| Crystal | Space group | Method | Result |
|---|---|---|---|
| Pb$_2$Pd$_3$Te$_2$ | Pmmn | r²SCAN+rVV10 | formation energy -0.39 eV/atom |
| half-Heusler NbRuSb | F-43m | r2SCAN | mass density 8.97 g/cm3; E$_{hull}$ (compound itself excluded from the hull) -215 meV atom⁻¹; E$_{coh}$ 5.62 eV/atom |
| GaMg$_2$N$_4$P | Pmn2$_1$ | derived from the RPA on the volume (on r²SCAN's orbitals) | theoretical density from the RPA equilibrium volume 3.877 g/cm3 |
| (10$\bar{1}$)-oriented BLi$_3$O$_8$P$_2$ surface | P$\bar{1}$ | r2SCAN | surface formation energy 0.41 J m-2 |